[DFT-r2SCAN] LiThNSe [R-3m], +6.75% shear strain between [11-20] and [1-100]: energy relative to the unstrained cell = 11.93 meV/atom, shear stress = 2.948 GPa